DFT results

Compound & Symmetry & Theory & Median of the energy distribution of optical transitions [eV] \\
\hline
CuLaOS & No. 160 & TASK & 7.236 \\
Zn2SnSe4 & P-42m & HSEsol & 5.750 \\